Calculated properties

* aqueous [La(NH3)(H2O)7]³⁺, square antiprismatic, singlet: B3LYP-D4/C-PCM with no outer waters r(La–NH₃) 2.710 Å, shortest lanthanum–water bond length 2.607 Å, largest La–Ow bond distance 2.653 Å